Calculated properties

[harmonic transition-state theory on r2SCAN+rVV10//rev-vdW-DF2] ZnBr* + * → Zn* + Br* on Mo(110), with * a surface site (remark: the same calculation in rev-vdW-DF2 missed its lab check on barriers): log10 of the forward rate coefficient in s⁻¹ at 200 °C = 11.5, log10 of the forward rate coefficient in s⁻¹ at 300 °C = 11.7, log10 of the forward rate coefficient in s⁻¹ at 400 °C = 11.8, log10 of the backward rate constant in site⁻¹ s⁻¹ at 300 °C and unit coverages = 6.4
[harmonic transition-state theory on rev-vdW-DF2] RuCl2(ads) → RuCl(ads) + Cl(ads) on the Ru(0001) surface (remark: this method missed its lab check on barriers): log10 of the forward rate coefficient in s⁻¹ at 200 °C = 9.5, log10 of the forward rate coefficient in s⁻¹ at 300 °C = 10.0, log10 of the forward rate coefficient in s⁻¹ at 400 °C = 10.4, log10 of the backward rate constant in site⁻¹ s⁻¹ at 300 °C and unit coverages = 7.0